LDA gives Pt2Mo-type VNi2 in Immm (-0.5% biaxial strain in the (100) plane) (remark: doubtful: the average over energy may be far from the value at the Fermi level itself, and can even change the other way) a density of states N(E) averaged over approximately E_F ± 0.2 eV of 0.823 states/eV per atom. PBE gives Cr2CGe in P63/mmc (on the lattice of Ti2CGe) a density of states N(E) averaged over approximately E_F ± 0.2 eV of 0.724 states/eV per atom, a spin polarization ratio near the Fermi energy of 20.20 % and a largest atomic spin magnetic moment of 1.261 μ_B. WC gives tetrataenite (NiFe) (-1.5% uniaxial strain along [001]) a density of states N(E) averaged over approximately E_F ± 0.2 eV of 0.655 states/eV per atom, a ⟨v_F⟩ of 4.522 10⁵ m/s, a spin polarization ratio near the Fermi energy of -43.49 % and a largest atomic spin magnetic moment of 2.609 μ_B. When unstrained Fe0.5Ni0.5 (alloy, Fm-3m) is measured, the ordered moment is 2.54 μB (single crystal, for Fe, 300 K, disordered, neutron scattering). LDA gives MoSiC2 in P3m1 (+2.4% biaxial strain in the (10-10) plane, other dimensions held) a density of states N(E) averaged over approximately E_F ± 0.2 eV of 0.423 states/eV per atom, an E_strained − E_unstrained of 21.37 meV atom⁻¹ and an average in-plane stress (tensile positive) of 12.74 GPa. PBE gives TaWN2 in P3m1 (-0.8% biaxial strain in the (0001) plane) a density of states N(E) averaged over approximately E_F ± 0.2 eV of 0.623 states/eV per atom, an E_strained − E_unstrained of 1.620 meV atom⁻¹ and an average in-plane stress (tensile positive) of -2.384 GPa. PBE+D3(BJ) predicts that WNbS4 in P-6m2 (on the lattice of WVS4) has a density of states N(E) averaged over approximately E_F ± 0.2 eV of 0.408 states/eV per atom. PBEsol gives ordered InP0.5Sb0.5 in R3m (at 2 GPa) (remark: doubtful) a density of states N(E) averaged over approximately E_F ± 0.2 eV of 0.040 states/eV per atom. BLYP predicts that SrSnBi2 in I4/mmm (remark: doubtful: it relaxed to a cell whose proportions differ from the given one's by over 8%) has a density of states N(E) averaged over approximately E_F ± 0.2 eV of 0.434 states/eV per atom. PBE gives Ni2Pd4Ge2Si in Pm a density of states N(E) averaged over approximately E_F ± 0.2 eV of 0.252 states/eV per atom. PBE predicts that NiCu in Cmmm (remark: doubtful) has a density of states N(E) averaged over approximately E_F ± 0.2 eV of 0.845 states/eV per atom. PBE gives ruthenium monosilicide (RuSi) in P63/mmc a density of states N(E) averaged over approximately E_F ± 0.2 eV of 0.538 states/eV per atom, a ⟨v_F⟩ of 2.373 10⁵ m/s and a relative energy vs. the P213 polymorph of 240.1 meV atom⁻¹. PBE predicts that FeCo4 in I4/mmm (-2% uniaxial strain along [100]) has a density of states N(E) averaged over approximately E_F ± 0.2 eV of 0.934 states/eV per atom, a spin polarization ratio near the Fermi energy of -58.01 % and a largest atomic spin magnetic moment of 2.442 μ_B. LDA predicts that CdSiSb2 in R3m has a density of states N(E) averaged over approximately E_F ± 0.2 eV of 0.341 states/eV per atom and a ⟨v_F⟩ of 4.476 10⁵ m/s. LDA gives Ba2TiNbS6 in P-3m1 (remark: doubtful) a density of states N(E) averaged over approximately E_F ± 0.2 eV of 0.111 states/eV per atom. rSCAN gives HfNbCN in P4/mmm a density of states N(E) averaged over approximately E_F ± 0.2 eV of 0.341 states/eV per atom and a ⟨v_F⟩ of 8.482 10⁵ m/s. PBEsol predicts that Sr2ZrRuO6 in C2/m (+3% uniaxial strain along [100]) has a density of states N(E) averaged over approximately E_F ± 0.2 eV of 0.279 states/eV per atom, a spin polarization ratio near the Fermi energy of -95.12 % and a largest atomic spin magnetic moment of 1.340 μ_B. LDA predicts that rock-salt InAs in Fm-3m has a density of states N(E) averaged over approximately E_F ± 0.2 eV of 0.551 states/eV per atom and a ⟨v_F⟩ of 8.732 10⁵ m/s. LAK predicts that IrMn in P4/mmm (+1.5% uniaxial strain along [110]) has a density of states N(E) averaged over approximately E_F ± 0.2 eV of 0.706 states/eV per atom, a ⟨v_F⟩ of 5.370 10⁵ m/s and a spin polarization ratio near the Fermi energy of 22.25 %. LAK gives WVSe4 in P-6m2 a density of states N(E) averaged over approximately E_F ± 0.2 eV of 0.090 states/eV per atom, a spin polarization ratio near the Fermi energy of -43.43 % and a largest atomic spin magnetic moment of 1.105 μ_B. SCAN predicts that PdTiGe in P4/nmm has a density of states N(E) averaged over approximately E_F ± 0.2 eV of 0.729 states/eV per atom. PBE+D3(BJ) predicts that rock-salt indium(II) telluride (-3.6% biaxial strain in the (001) plane) has a density of states N(E) averaged over approximately E_F ± 0.2 eV of 0.357 states/eV per atom, an E_strained − E_unstrained of 27.76 meV atom⁻¹ and an average in-plane stress (tensile positive) of -4.488 GPa. PBE predicts that PtMoSi in P-62m (at 3 GPa) has a density of states N(E) averaged over approximately E_F ± 0.2 eV of 0.567 states/eV per atom. LDA gives SrNb2C2 in P2/m (+1% biaxial strain in the (010) plane) a density of states N(E) averaged over approximately E_F ± 0.2 eV of 0.592 states/eV per atom. PBE gives Sb2B3N5 in R3m a density of states N(E) averaged over approximately E_F ± 0.2 eV of 0.266 states/eV per atom.